Calculated properties

r2SCAN run on Bi2TeO5 (Aem2), Ga substituting for Te, 1 in 4 finished: total spin magnetic moment of the cell = 1 μ_B, largest local magnetic moment (spin contribution) = 0.180 μ_B